Calculated properties

Formula & Space group & Theory & Total energy with respect to the Pmm2 configuration with 50% unlike-atom pairs [meV atom⁻¹] \\
\hline
orthorhombic TiCo2CuAlGa & Amm2 & PET-OMat-S (machine-learned potential) & 4.094 \\